Calculated properties

Q: What does DFT-LDA give for CdMnS2 [Cm] (+2.4% uniaxial strain along [100])?
A: The largest spin moment on one atom is 4.425 μB, the energy relative to the unstrained cell is 2.007 meV/atom and the uniaxial stress, positive in tension is 1.284 GPa.